First-principles data

A neutral missing Te atom (site 1 of 5) in ordered W₀.₇₅Mo₀.₂₅S₀.₇₅Te₁.₂₅ (P1) (24-atom cell, from the pure elements) was studied in r²SCAN+rVV10, where its formation energy equals 2.55 eV.
Within PET-MAD-S 1.6 (machine-learned potential), a neutral missing Ag atom (site 1 of 2) in Ag₃LiI₄ (I-42m) (32-atom cell, from the pure elements) is found to have a formation energy of 0.40 eV.
Within PET-OMat-S (machine-learned potential), a neutral missing Ni atom in Ni₄Pd₄Pt (I4/mmm) (27-atom cell, from the pure elements) is found to have a formation energy of 1.22 eV.
Within GGA-PBEsol, a neutral missing As atom (site 5 of 8) in ordered Ga₀.₃₇₅Al₀.₆₂₅As (Pm) (64-atom cell, from the pure elements) is found to have a formation energy of 3.73 eV.
Within GGA-PBEsol, a neutral missing Pd atom in Sn₄PdPtCa₂ (Amm2) (32-atom cell, from the pure elements) is found to have a formation energy of 1.91 eV.
A neutral missing O atom in anatase TiO₂ (30-atom cell, O-rich) was studied in MACE-MPA-0 (machine-learned potential), where its formation energy equals 4.71 eV.
Within r²SCAN+SOC, a neutral Te-on-Sb antisite in Ba4SbTe2Br (I4/mmm) (40-atom cell, from the pure elements) (remark: doubtful) is found to have a formation energy of -1.06 eV.
Neutral H at an interstitial site in Ga₂CaO₄ (Fd-3m) (28-atom cell, from the pure elements) was studied in HSE (remark: doubtful: it includes the strain energy of another functional's geometry), where its formation energy equals 2.22 eV.
A neutral missing Ca atom in ordered LiBa₀.₅Ca₀.₅P (P-3m1) (54-atom cell, from the pure elements) was studied in HSE (remark: doubtful: it includes the strain energy of another functional's geometry), where its formation energy equals 3.68 eV.
A neutral missing Ni atom in GaNi₂V (P6₃/mmc) (32-atom cell, from the pure elements) was studied in BEEF-vdW (remark: doubtful: it includes the strain energy of another functional's geometry), where its formation energy equals 0.94 eV.
Within HSE, neutral antisite P on the Al sublattice (site 3 of 5) in Al₅GaInP₇ (R3m) (42-atom cell, from the pure elements) (remark: doubtful: it includes the strain energy of another functional's geometry) is found to have a formation energy of 3.62 eV.
A neutral Ca-on-Rh antisite in CaRh2B2 (Fddd) (30-atom cell, from the pure elements) was studied in r²SCAN, where its formation energy equals 4.68 eV.